## Rh2ZnGe (rhodium zinc germanide) (space group No. 123), (1 1 0) slab, 4.2 Å film
HSE06 results
calculated band gap: 0.0 eV

## Bi1 K1 Mg2 Rb1 Sb1 (space group No. 44)
PBEsol0 results
calculated band gap: 1.9 eV

## Ba1 O1 S1 Zn1 (space group No. 156), (11-20) slab, 4.0 Å film
HSE06 results
calculated band gap: 3.6 eV
measured: bulk Ba1 O1 S1 Zn1 (orthorhombic): band gap = 3.9 eV

## AlB2-type MgB2 (space group P6/mmm)
HSE06 results
calculated band gap: 0.0 eV
measured: band gap = 0 eV (a metal, no gap)

## CoCuP (cobalt copper phosphide) (space group No. 129)
PBEsol+DMFT results
calculated band gap: 0.0 eV

## As2 Nb3 P2 Ta1 (space group No. 8), (0 1 0) slab, 6.8 Å film
r2SCAN results
calculated band gap: 0.0 eV

## CaBi2O4 (space group C2/m), (001) surface, 6.1 Å film
PBEsol results
calculated band gap: 2.2 eV

## Tl2ZnF4 (thallium zinc fluoride) (space group No. 139), (0 0 1) slab, 13.8 Å film
HISS results
calculated band gap: 5.5 eV

## TaNb2O6 (tantalum niobium oxide) (space group No. 136), (1 0 0) slab, 9.8 Å film
optB88-vdW results
calculated band gap: 0.3 eV

## ordered PtS0.5Te1.5 (space group No. 12), 2D sheet, 2 layers
r²SCAN-L results
remark: doubtful: the gap is so narrow that the bands may be crossed or inverted
calculated band gap: 0.0 eV

## MnP-type PdSi (space group No. 62), (1 1 0) slab, 7.3 Å film
rev-vdW-DF2 results
calculated band gap: 0.0 eV
measured: bulk PdSi (B31, Pnma): band gap = 0 eV (a metal, no gap)

## La-Ag-Cu-Ni compound La4Ag6CuNi (space group No. 42)
HSE06 results
calculated band gap: 0.0 eV

## Pd5Se (space group C2/m), (010) surface, 10.8 Å film
HSE06 results
calculated band gap: 0.0 eV

## Ba-Ga-Al compound BaGa3Al, (100)-cut slab, about 11 Å thick, with Sn for the outermost Al
HSE06 results
calculated band gap: 0.0 eV

## LaAuGe (lanthanum gold germanide) (space group No. 187), (11-20) slab, 4.4 Å film
r2SCAN results
calculated band gap: 0.0 eV

## V-Ru compound V2Ru (space group No. 164), (10-10) slab, 10.7 Å film
HSE06 results
calculated band gap: 0.0 eV